crystal, symmetry, case, theory, conduction band minimum below the vacuum level [eV]
Pb2CdO2Cl2, C2/m, "sheet, 1 layer", optB88-vdW, 2.86
(010)-oriented Ca₂SrTe₃ surface, Immm, film thickness 16.1 Å, DFT-LDA, 3.19